First-principles data

We ran r2SCAN on amorphous Fe81B14Co5 (remark: a learned potential made the glass) and found that its harmonic specific heat at 100 K is 0.234 kJ/(kg K), its harmonic specific heat at 150 K is 0.330 kJ/(kg K), its harmonic specific heat at 200 K is 0.385 kJ/(kg K), its harmonic specific heat at 250 K is 0.419 kJ/(kg K), its harmonic specific heat at 300 K is 0.441 kJ/(kg K) and its harmonic specific heat at 400 K is 0.465 kJ/(kg K). We ran r2SCAN+rVV10 on a-Ta0.42Te0.58O2.21 (remark: a learned potential made the glass) and found that its harmonic specific heat at 500 K is 0.385 kJ/(kg K) and its harmonic specific heat at 600 K is 0.398 kJ/(kg K).